Formula  Symmetry  Case  Functional  Remark  me* [m₀]
C₆Si₅Sn  Cm  -  SCAN  -  0.30
molybdite (molybdic oxide)  -  -  vdW-DF-cx  -  0.91
S₂Se₄Sn₃  Cm  two-dimensional crystal, 2 layers thick  LDA  doubtful  0.31
ordered Si₀.₅Ge₂.₅N₄  R-3m  -  TPSS  -  0.31
ordered K₀.₅Na₀.₅Al₀.₅Ga₀.₅Te₂  I222  -  rev-vdW-DF2  -  0.27
CdI2-type tin(IV) selenide  -  two-dimensional crystal, 5 layers thick  LDA  -  0.32
GeN₄Sn₂  P2₁/m  -  r2SCAN  -  0.15
ordered Al₀.₂₅In₀.₅Ga₀.₂₅Te₀.₂₅Se₀.₇₅  Cm  -  PBE+D3(BJ)  -  0.12